First-principles data

* bare (110)-oriented copper surface, Mo atom (in ClMoO2; bonded to 2 O and Cl, and to 2 Cu of the surface) of the adsorbed product of the step MoO2Cl2 → MoO2Cl* + Cl*, 0.93 nm⁻² coverage: r2SCAN ΔSCF on r2SCAN+rVV10 geometries (remark: not checked against measurements; not fully relaxed in its magnetic state; the product may have lower forms; less sure for a transition metal in a compound) work-function-corrected Mo 3d5/2 BE shift (adsorbate-free surface Φ added) relative to Mo coordinated by 2 O and 2 Cl in gas-phase MoO2Cl2 -6.11 eV, initial-state ΔBE of Mo 3d5/2 (reference: Mo bonded to 2 O and 2 Cl in MoO2Cl2 vapor, work function of the adsorbate-free surface added) -2.12 eV, final-state (screening) part of the Mo 3d5/2 shift (relative to Mo bonded to 2 O and 2 Cl in gaseous MoO2Cl2, after adding the adsorbate-free surface's work function) -3.99 eV
* hydroxylated anatase TiO2(001) at a terminal OH coverage of 4.7 nm⁻², Mo atom (bonded to 6 F, and to O of the surface) of intact adsorbed MoF6, 0.78 nm⁻² coverage: r2SCAN ΔSCF on r2SCAN+rVV10 geometries (remark: not checked against measurements; the real surface's full reconstruction is left out; at best metastable, as a reacted form is lower; less sure, as electrons probably drifted into a level that the hole pulls down; less sure for a transition metal in a compound) ΔEB(Mo 3d5/2) relative to Mo bound to 6 F in MoF6(g) -3.33 eV, Mo 3d5/2 final-state shift (screening part only) vs. Mo bonded to 6 F in MoF6(g) -2.51 eV